compound, symmetry, functional, birefringence (extraordinary less ordinary index)
LiLuPdSi, "F-43m, #216", GGA-PBEsol, 0.000